Within r2SCAN molecular dynamics, the recoil ejection of O from the surface of (0001)-oriented ruthenium with 11.9 × 10¹⁴ oxygen atoms/cm² added to its bare surface (PKA: outermost O with 3 O–Ru bonds to the surface, direction: outward normal, cell: 0.76 nm², temperature: 0 K) (remark: not checked against measurements) is found to have an estimated residual outward kinetic energy of O after escape, for a recoil energy of 5.392 eV of 0.15 eV and an estimated residual outward kinetic energy of O after escape, for a recoil energy of 7.381 eV of 2.21 eV.